Compound & Symmetry & Case & Method & Volume [A^3/atom] \\
\hline
hexagonal tantalum heminitride & P$\bar{3}$1m, trigonal & -2.4% uniaxial deformation along [1$\bar{1}$00] & HSE12 & 13.0 \\